DFT (r2SCAN) predicts that InP [F-43m] (in biaxial tension in (111), equal strains in the plane, free along its normal) has an In-P bond length (most elongated bond) under a biaxial strain of 22% of 2.998 Å, an In-P bond length (most elongated bond) under a biaxial strain of 24% of 3.042 Å and an In-P bond length (most elongated bond) under a biaxial strain of 26% of 3.088 Å.